DFT results

crystal; space group; method; electron effective mass [electron masses]
Ba2MgAsSb; Cmc21; GGA-PBEsol; 0.36
Na3Ba3As2Bi; P-62m, no. 189; r²SCAN+SOC; 0.20